Simulation summary

C15 NbCr2 (No. 227), +1.2% [110] uniaxial strain by DFT-r2SCAN -> electronic density of states near the Fermi level (within about 0.2 eV) 0.995 states/eV per atom, energy difference ΔE with respect to the unstrained lattice 1.104 meV/atom, longitudinal stress in uniaxial tension (+) or compression (−) 2.216 GPa
SnGe6C (No. 160) by DFT-HSE06 -> electronic density of states near the Fermi level (within about 0.2 eV) 0.027 states/eV per atom
RhSn2 (Fm-3m) by r2SCAN+rVV10 -> electronic density of states near the Fermi level (within about 0.2 eV) 0.360 states/eV per atom, average band velocity magnitude at E_F 8.962 10⁵ m/s
TiAgZnCd (No. 99) by HISS -> electronic density of states near the Fermi level (within about 0.2 eV) 0.503 states/eV per atom, average band velocity magnitude at E_F 5.456 10⁵ m/s